Simulation summary

With DFT (PBEsol), we obtain for Pb₃C₂Ge in Imm2 a density of states within about 0.2 eV of the Fermi level of 0.167 states/eV per atom, a shear modulus (Hill average) of 30.99 GPa, a Young's modulus (Hill average) of 80.71 GPa, a Poisson's ratio (Hill average) of 0.302, a longitudinal speed of sound in a polycrystal of 3.499 km/s and a transverse speed of sound in a polycrystal of 1.863 km/s.
With SCAN, we obtain for Al₃Nb₂Hf₂ in P6/mmm a density of states within about 0.2 eV of the Fermi level of 0.726 states/eV per atom.